Calculated properties

compound & space group & system & theory & remark & result \\
\hline
a Si dangling bond (backed by three N) near the interface of Si3N4 on the polar faces of Al0.25Ga0.75N & - & 5.1 Å into the amorphous Si3N4 from interface 2, the N face, (000-1), of Al0.25Ga0.75N against Si3N4, total charge 0, reaction: Si• + NH3 → Si-NH2 + H & HSE06 hybrid DFT & one path at one site in one model; the bonds that change differ from those named; an end point may not be fully relaxed; not checked against measurements & E_a,rev 0.22 eV \\
ordered Hf0.5Zr0.5O2 & No. 7 & complex formed by a Sc atom occupying a Hf lattice site and H at an interstitial site, polar orthorhombic phase, Hf and Zr in alternate (001) planes, charge -1, spin 1/2, about C1 symmetry, nucleus: O with 1 H at 1.00 Å, 1 Sc at 2.16 Å, 1 Zr at 2.24 Å and 1 Hf at 2.28 Å, 3.42 Å from the atom with the most spin & PBEsol on HSE06 geometries & this charge is never the stable one & a_iso(¹⁷O) -68.9 MHz; anisotropic ¹⁷O hyperfine coupling constant b (A∥ = a + 2b) -8.39 MHz; ¹⁷O C_Q -5.86 MHz; spin density integrated over the atom's Voronoi cell 0.054 electrons \\
host oxygen atom close to the amorphous SiO2/β-Ga2O3(-201) interface & - & 5.7 Å into the amorphous SiO2 from interface 1, total charge +1, reaction: O-H → H on another O, sought towards the channel's middle & HSE06 + transition-state theory with a kT/h prefactor & one path at one site in one model; not checked against measurements & order of magnitude, log10(k/s⁻¹), of the forward rate with zero-point vibrational energy correction at 125 °C -0.1; order of magnitude, log10(k/s⁻¹), of the forward rate with zero-point vibrational energy correction at 400 °C 5.4; log10 of the ZPE-corrected reverse rate constant in s⁻¹ at 125 °C 2.5; log10 of the ZPE-corrected reverse rate constant in s⁻¹ at 400 °C 7.0 \\
bare monoclinic HfO2(-111) & - & ordered monolayer of the phosphonic acid C6H2F5O3P (R-PO(OH)2 → RPO3H* + H*, R = pentafluorophenyl, H* on a surface anion), 3.44 molecules per nm², 3 per cell & BEEF-vdW on rev-vdW-DF2 geometries & this kind of calculation missed its lab check; such changes were mostly too negative & vacuum level shift ΔE_vac on coating, excluding band bending 0.10 eV \\
beta-Ga2O3 & No. 12 & complex formed by a Be atom occupying a Ga lattice site and an In atom occupying a Ga lattice site, charge 0, spin 1/2, on the Ga site with 4 O at a mean 1.84 Å and the Ga site with 6 O at a mean 2.00 Å, about C1 symmetry, nucleus: In with 6 O at 2.06 to 2.22 Å, part of the defect, 2.22 Å from the atom with the most spin & HSE06 hybrid DFT & - & ¹¹⁵In nuclear quadrupole coupling constant 195 MHz; EFG asymmetry parameter η 0.08; spin density integrated over the atom's Voronoi cell -0.004 electrons; s contribution to the site's PAW-sphere spin magnetisation -0.003 electrons; integrated p spin density inside the atomic PAW sphere -0.005 electrons \\
N on O's site near the interface of amorphous Al2O3 on amorphous InGaZnO4 & - & 6.6 Å into the amorphous InGaZnO4 from interface 2, at a site bonded to 2 Ga + 1 In + 1 Zn & HSE06 hybrid DFT & one site in one model; one charge is only metastable; the glass itself may hold the carrier; includes a wider rearrangement of the stack; not converged with the cell's size; an unsure charge correction; this method missed its lab check; includes rebonding & 1D configuration coordinate offset ΔQ, charge states +4/+3 27.7 amu^½ Å \\
bilayer of α-In2Se3-type Al2Se3 (fourfold side down) sliding from AbBcA BcCaB to AbBcA CaAbC stacking & - & site letters run upward through the stack, cations lowercase and anions uppercase & r2SCAN+rVV10 & not checked against measurements; rough, as the gap is nearly or fully closed & change in the electrostatic potential rise from the vacuum below to the vacuum above -6.2 mV; switchable out-of-plane polarization P_2D (half the absolute change in dipole per area) 0.028 pC/m; interlayer binding energy (in AbBcA BcCaB stacking) 15.35 meV/Å²; peak interlayer shear stress (out of AbBcA BcCaB stacking) 282 MPa \\
N1 V1 & No. 187 & Ta atom occupying a vanadium lattice site & RPBE on r2SCAN geometries & not checked against measurements & Ta impurity formation energy, referenced to bulk Ta and bulk V 0.44 eV \\
As1 In1 (100) & No. 216 & In termination, As site 1.29 Å deeper than the outermost atom, 18.3 Å slab with As-terminated back face, cleaved at a 1.53 Å interplanar gap, geometry optimized with 1×1 periodicity & r2SCAN meta-GGA & the clean faces are a reconstruction, which may need heat to form; may depend on the slab's thickness & vertical shift from the bulk lattice site (positive towards the vacuum) 0.07 Å; displacement parallel to the surface from the ideal bulk site 0.03 Å; partial charge from Bader analysis -0.85 e; minimum As-In distance 2.675 Å \\
O vacancy close to the Si(001)/Si4O5N2 interface & - & site in the amorphous Si4O5N2 film, 4.8 Å off interface 2, CN = 2 (Si) & HISS & one site in one model; one charge is only metastable; its rebonding leaves an atom further out short of a bond; not converged with the cell's size; the same calculation in HSE06 missed its lab check & (+2/0) charge transition level above the Si VBM -0.03 eV \\
HfF4(100) & - & ligand transfer F* + WCl6 → Cl* + WFCl5, which hands Cl to a top Hf atom (originally bonded to 6 F), 1.52 nm² slab cell & RPBE//r2SCAN+rVV10 & not checked against measurements & pre-reaction adsorption energy, negative for a bound state 0.57 eV; energy of reaction between the separated reactants and the separated products 0.10 eV; reaction energy from the separated reactants to the adsorbed products, before desorption 0.63 eV; energy change on desorption of the gaseous product -0.53 eV \\
C vacancy near the SiO2/4H-SiC(11-20) interface & - & 4H-SiC region, 5.3 Å from interface no. 1, 4 Si in the site's first coordination shell & TASK & one site in one model; the same calculation in HSE06 missed its lab check & defect level (+2/+1) above E_V of 4H-SiC 1.28 eV; defect level (+1/0) above E_V of 4H-SiC 1.33 eV; defect level (0/-2) above E_V of 4H-SiC 2.56 eV \\
reaction MoCp2Cl* → MoCp2* + Cl* on Mo(110) & - & - & rev-vdW-DF2 & this method missed its lab check; an adsorbate's ring lies on the surface, and has nearly left its metal & activation energy from the adsorbed reactant 0.12 eV \\
Al1 N1 & - & complex formed by a B atom occupying an Al lattice site and a Ge atom occupying an Al lattice site, charge -1, atom: B with 3 N at 1.39 to 1.57 Å, part of the defect & HSE06 ΔSCF on r2SCAN geometries & such values missed their lab check, which had only other elements & B 1s XPS chemical shift vs. B on the Al site (q = 0) -2.07 eV \\
amorphous Si3N4 with 4.3 NH2 and 4.3 NH per nm² & - & band of the symmetric N-H stretch of hydrogen-bonded NH2 bonded to Si (one mode per cell) at the reacting site after the step N-H* + HfCl4 → N-HfCl3* + HCl, 1.2 nm² cell & r2SCAN+rVV10 & such values missed their lab check in r2SCAN+rVV10; one small patch, and a learned potential made the glass; the product may have lower forms & harmonic frequency 3494 1/cm; harmonic band position after H → D exchange 2530 1/cm \\
Ge & - & Ga-vacancy complex, at the measured lattice, charge 0, spin 1/2, about Cs symmetry, nucleus: Ge with 4 Ge at 2.45 to 2.46 Å, 4.15 Å from the atom with the most spin, mean of 2 alike & PBEsol on HSE06 geometries & sensitive to the k-mesh & spin density integrated over the atom's Voronoi cell 0.024 electrons \\
amorphous In-Ga-O with In:Ga = 2:1 & - & In atom (bonded to 6 O at 2.11 to 2.39 Å), sample 8, generated by quenching, no defect introduced & LAK on r2SCAN geometries & such values missed their lab check, which had only other elements; a learned potential made the glass & quadrupole coupling constant C_Q of ¹¹⁵In -213 MHz \\
α-Al2O3 & R-3c & Ga on Al's site next to Hf on Al's site, charge 0, spin 1/2, about C3 symmetry, nucleus: Al with 6 O at 1.80 to 2.00 Å, 3.79 Å from the atom with the most spin, mean of 3 alike & HSE06 hybrid DFT & this charge is never the stable one; the isotropic part lacks core polarization & isotropic ²⁷Al HFCC 11.4 MHz; ²⁷Al anisotropic hyperfine constant b (A∥ = a + 2b) 0.79 MHz \\
gaseous ZrCl2(OiPr) & - & name: dichloro(isopropoxo)zirconium & binary-encounter-Bethe (BEB) theory on G0W0 levels//ωB97X-D3(BJ) & not checked against measurements & total ionisation cross section σ_ion for 8 eV electrons 0.0983 Å²; total ionisation cross section σ_ion for 10 eV electrons 0.393 Å²; total ionisation cross section σ_ion for 12 eV electrons 0.848 Å²; total ionisation cross section σ_ion for 15 eV electrons 3.50 Å²; total ionisation cross section σ_ion for 20 eV electrons 8.53 Å²; total ionisation cross section σ_ion for 30 eV electrons 15.3 Å² \\
α-cristobalite SiO2(101) slab with single (Q3) silanols at a coverage of 4.9 nm⁻² & - & surface O atom (bonded to Si, and to Mg of the adsorbate; 0.3 Å below the adsorbate-free surface's top heavy atom) beside the adsorbed product of the step O-Mg(EtCp)* + O3 → O-Mg(EtCpO3)* (earlier: Mg(EtCp)2 binds at O-H and loses EtCp as EtCpH), surface concentration Γ = 0.61 nm⁻² & HSE06 ΔSCF on r2SCAN+rVV10 geometries & its lab check passed, but had no case like this; the product may have lower forms & E_B(O 1s) (adsorbate-free surface E_vac = 0, calibrated to one experimental line) 535.71 eV; binding energy offset of the oxygen 1s photoemission peak from the substrate's own peak -2.24 eV \\
Zn at an Ta site in a-Ta50C25N25 & - & arithmetic mean over sites & r2SCAN meta-GGA & not checked against measurements; a learned potential made the glass & ΔE_sub, reference: bulk Zn, bulk Ta 2.03 eV \\
amorphous In-Zn-O with In:Zn = 2:1 & - & O atom (bonded to 3 In; 3.97 Å from the defect) at an O vacancy (charge +2; the missing O was bonded to 2 In and 1 Zn; nearest metals In at 2.4 Å, Zn at 2.6 Å, In at 2.8 Å, In at 3.0 Å and In at 3.1 Å) & r2SCAN meta-GGA & not checked against measurements; a learned potential made the glass; without the cell's charged background, about 0.2 eV higher per unit of positive charge; with the core hole its sign may differ & O 1s BE shift (initial state only) vs. mean O BE of the defect-free film 0.02 eV; initial-state O 1s core-level binding energy shift relative to the same atom in the defect-free structure 0.22 eV \\
amorphous Ga-Zn-O with Ga:Zn = 5:1 & - & Ga atom (neighbours O at 1.90, 1.91, 1.95, 1.96 and 1.98 Å; nearest metal Ga at 2.81 Å; 2.91 Å from the defect) at an O vacancy holding one H (charge 0; as H on metal; the missing O was bonded to 3 Ga; nearest metals Ga at 1.5 Å, Ga at 2.9 Å, Ga at 3.1 Å, Ga at 3.2 Å and Ga at 3.3 Å) & LAK on r2SCAN geometries & not checked against measurements; a learned potential made the glass; the isotropic part lacks core polarization; this form is never the stable one in HSE06 & ⁶⁹Ga isotropic HFC constant 88.0 MHz; ⁶⁹Ga principal hyperfine coupling (smallest in magnitude) 84.0 MHz; principal value of A(⁶⁹Ga) with the second-largest magnitude 85.0 MHz; largest-magnitude principal value of the ⁶⁹Ga hyperfine tensor 96.0 MHz \\
elementary step Si3H8* → SiH3SiHSiH3* + H* on the Si termination of NbSi2(10-12) at 16.3 nm⁻² F precoverage & - & slab cell with a surface area of 1.53 nm² & optB88-vdW//rev-vdW-DF2 & the same calculation in rev-vdW-DF2 missed its lab check on clean surfaces' barriers; the surface itself rearranges; the layer rearranges into a lower form than its reference; it may split as it lands; the layer has a lower arrangement that the search missed; counts from the reactant's rearranged layer; may include a further rebuilding of the surface & activation energy from the adsorbed reactant 1.11 eV \\